{"formula": "α-PbO2-type TiO2 with 4 Zn for Ti and 8 Ta for Ti in 12 formula units", "case": "lowest arrangement found, stress-free, space group P-1", "xc": "r2SCAN+rVV10", "remark": "not checked against measurements; the α-PbO2-type cell's phonons weren't tested", "mean bond length of Ta [Å]": 1.967, "effective coordination number of Ta": 5.5, "mean bond length of Zn [Å]": 2.087, "effective coordination number of Zn": 5.7}